First-principles data

PBEsol at r2SCAN's lattice gives the Te–O complex (Te(Si)–Oᵢ) in diamond cubic Si [Fd-3m, #227] (charge +1, Cs symmetry) a mean distance from O to 2 Si neighbours (for the defect's O, 64-site cell, one k-point) of 1.633 Å.

PBEsol at r2SCAN's lattice predicts that the O–vacancy complex (ON–VN) in β-Si₃N₄ (charge 0, C1 but nearly Cs symmetry) has a mean distance from O to 2 Si neighbours (for the defect's O) of 1.666 Å.

PBEsol at r2SCAN's lattice predicts that the Si–O complex (Si(C)–Oᵢ) in 4H-SiC [P6₃mc, #186] (4H polytype, charge -2, Cs symmetry) has a mean distance from O to 2 Si neighbours (for the defect's O) of 1.767 Å.